Calculated properties

Formula; Space group; System; Theory; Remark; Result
HCN adsorbed on Rh(211); -; -; RPBE//rev-vdW-DF2; the same calculation in rev-vdW-DF2 missed its lab check; "adsorbate binding energy (negative = attractive) -1.31 eV; E_form (ref. CH₄(g), NH₃(g), H₂(g)) 1.89 eV"
La2Te5; Cmcm; r2SCAN structure, axes a < c < b; HSE06 + Boltzmann transport with a constant mean free path; "the same calculation in r2SCAN missed its lab check; without dispersion, so weakly bound layers or chains may lie too far apart; the mean Hall coefficient's sign depends on the scattering that is assumed; may not be converged; so anisotropic that a polycrystal's value can lie far from the mean; numerically unsure, as it hardly conducts in one direction"; "ordinary R_H (B ∥ a, B → 0, 295 K) -10.7 ×10⁻¹⁰ m³/C; ordinary Hall coefficient R_0 at 295 K in a weak field parallel to b (negative for electron-like carriers) 0.090 ×10⁻¹⁰ m³/C; low-field ordinary Hall coeff. (295 K, B ∥ c, n-type negative) 26.3 ×10⁻¹⁰ m³/C; ordinary ⟨R_H⟩ (295 K, B → 0, orientation average) 5.23 ×10⁻¹⁰ m³/C"
O in-diffusion at Si-terminated NiSi₂(111); -; starting at the energetically preferred surface site and ending at the preferred site in the first 2.58 Å below the surface, 2.0 O atoms/nm²; BEEF-vdW + harmonic transition-state theory on rescaled rev-vdW-DF2 geometries and vibrations; not checked against measurements; "decadic logarithm of the 200 °C rate coefficient in s⁻¹ -7.2; decadic logarithm of the 300 °C rate coefficient in s⁻¹ -3.8; decadic logarithm of the 400 °C rate coefficient in s⁻¹ -1.3"
IrCl₃* + Si* → IrCl₂* + SiCl* step on the (111) surface of Ir; -; -; RPBE//rev-vdW-DF2; "this method puts whole depositions too far uphill; a bond is so stretched that an adsorbate may be little more than its pieces"; ΔE of reaction with adsorbates at infinite separation -1.17 eV